Within PET-OMat-S (machine-learned potential), AlGaAsN (space group I212121) is found to have a compression modulus of 101 GPa.